DFT results

HfO2 (Pca21), fluorine–zirconium defect pair (F_O–Zr_Hf), charge 0, spin 1/2, on the O site with 3 Hf at a mean 2.10 Å, about C1 symmetry, nucleus: Zr with 6 O at 2.10 to 2.38 Å and 1 F at 2.21 Å, part of the defect and with the most spin
functional: PBEsol on HSE06 geometries
remark: the electron may be partly the host's own
Voronoi spin population of the atom: 0.395 electrons